ordered Sc0.5Al0.5N, slab model of the (001) surface, ~8 Å thick ({100} of the parent cubic lattice), outermost Sc replaced by In by HSE12 -> theoretical direct gap Eg,dir 2.386 eV
Cs3BP2 [#15] by RS-DDH -> theoretical maximum bandgap in the neighbourhood of the Fermi energy 2.995 eV, theoretical energy gap between occupied and unoccupied states 2.995 eV
ZnSiPAs [#24], S(As), sublattice concentration 1/8 by r2SCAN -> unit-cell parameter a 5.430 Å, lattice parameter b 5.514 Å, c lattice constant 10.70 Å, average nearest-neighbor distance at the 4-coordinate dopant site 2.414 Å, relative change in mean atomic volume -0.620 %
La3In3Ga [#2] by r2SCAN -> mean density of states in a window of roughly ±0.4 eV centred on EF 0.774 states/eV per atom
CuAu-ordered copper indium disulfide [#115], Fe(Cu), sublattice concentration 1/8 by LDA -> total spin magnetic moment of the cell 3.075 Bohr magnetons, largest atomic spin magnetic moment 2.677 Bohr magnetons
ordered Ta3WSe0.5S0.5Te7 [#6] by rev-vdW-DF2 -> V/N 25.8 Å^3/atom
Sr2Pd2Ga [#71], (100)-oriented surface, 4.3-Å-thick slab by LDA -> mean density of states in a window of roughly ±0.2 eV centred on EF 0.523 states/eV per atom
GaBNP [#156], (11-20)-oriented surface, 9.5-Å-thick slab by HSE06 -> surface energy 1.06 J m⁻²
NaYTl2Cl6 [#148], (11-20)-oriented surface, 11.3-Å-thick slab by LAK (remark: doubtful: it includes the strain energy of another functional's geometry) -> surface energy 0.34 J m⁻²
ZrCrB [P4/nmm] by HSE06 -> theoretical Eg 0.00 eV
InAl2P2As [#8], (010)-oriented surface, 8.0-Å-thick slab by HSE06 -> mean nearest-neighbour (NN) spacing 2.386 Å, extent of the slab's atomic coordinates along the surface normal 6.583 Å, minimum nearest-neighbour distance 2.317 Å
Ba2ZnAgPb2 [#12] by PBEsol -> V/N 32.2 Å^3/atom
BaLaTe2 [#166], (11-20)-oriented surface, 4.6-Å-thick slab by PBEsol -> mean density of states in a window of roughly ±0.2 eV centred on EF 0.920 states/eV per atom
V2NiCu [#123], (110)-oriented surface, 3.5-Å-thick slab by PBEsol -> surface energy 2.60 J m⁻²
Ba2Pt6BGe [#166], Cl(B), sublattice concentration 1/4 by r2SCAN -> energy of substitution 2.40 eV
InTaO4 [Pnc2], neutral O interstitial, 24-atom cell, from the pure elements by LDA (remark: doubtful: it includes the strain energy of another functional's geometry) -> formation energy E_f 1.24 eV
ordered Mg0.5Hg0.5S, slab model of the (010) surface, approximately 9 Å thick, indexed in the unit cell of the ordered structure by HISS+SOC -> theoretical direct gap Eg,dir 2.729 eV
ZrTiCu [#129], (100)-oriented surface, 4.6-Å-thick slab by HSE06 -> theoretical Eg 0.00 eV
MgSnZn2O4 [#8], neutral V(Zn) (site 1 of 2), 32-atom simulation cell, with respect to the elemental phases by r2SCAN -> formation energy E_f 1.61 eV
NbMn2 [P63/mmc] by PBEsol -> mean density of states in a window of roughly ±0.4 eV centred on EF 1.450 states/eV per atom
La2PtGa [#11], neutral V(Ga), supercell size: 32 atoms by PBEsol -> mean density of states in a window of roughly ±0.4 eV centred on EF 0.999 states/eV per atom
YRhPt [C2/m], Ag substituting for Rh, 1 in 12 by HSE12s -> mean density of states in a window of roughly ±0.4 eV centred on EF 0.612 states/eV per atom
Hf2TiSi2 [#127] by PBEsol -> mean density of states in a window of roughly ±0.2 eV centred on EF 0.867 states/eV per atom, VRH shear modulus G 105.6 GPa, modulus of elasticity (Hill average) 257.7 GPa, single-crystal elastic constant C11 294.8 GPa, single-crystal elastic constant C12 74.19 GPa, single-crystal elastic constant C13 106.0 GPa
LiScIrSb [#216] by vdW-DF3-opt2 (remark: doubtful: it includes the strain energy of another functional's geometry) -> ΔHf -0.79 eV/atom
CsCaSbBr6 [#149], (11-20)-oriented surface, 14.7-Å-thick slab by HSE06 -> surface energy 0.13 J m⁻²
Ru3CoNiAl5 [#99], (110)-oriented surface, 6.3-Å-thick slab by r2SCAN (remark: doubtful: it includes the strain energy of another functional's geometry) -> surface energy 2.31 J m⁻²
Al6As5Sb [#21], neutral Al(i), 24-atom simulation cell, with respect to the elemental phases by r2SCAN -> formation energy E_f 3.60 eV
NiAgAl3 [#107], Zn(Al) (next to 4 Ag and 8 Al), sublattice concentration 1/15 by SG4 -> mean density of states in a window of roughly ±0.4 eV centred on EF 0.399 states/eV per atom
YbPdZn [Pnma], (001) surface, 3.9 Å film by PBEsol (remark: doubtful: the average over energy may be far from the value at the Fermi level itself, and can even change the other way) -> mean density of states in a window of roughly ±0.2 eV centred on EF 7.897 states/eV per atom
MnFe7 [I4/mmm], Cd substituting for Mn, 1 in 4 by PBEsol -> mean density of states in a window of roughly ±0.4 eV centred on EF 1.054 states/eV per atom, spin polarization ratio near the Fermi energy 29.80 %, total spin magnetic moment of the cell 61.51 Bohr magnetons, largest atomic spin magnetic moment 2.385 Bohr magnetons
lanthanum monoxide [#217], (110)-oriented surface, 10.5-Å-thick slab by PBEsol -> WF 2.29 eV
W3ReSSe7 [#1], Mo(W) (next to 2 S and 4 Se), sublattice concentration 1/6 by rVV10 (remark: doubtful: the cells may differ in a second way, such as a distortion that only some of them made, so their differences needn't come from the stated change) -> energy of substitution -0.49 eV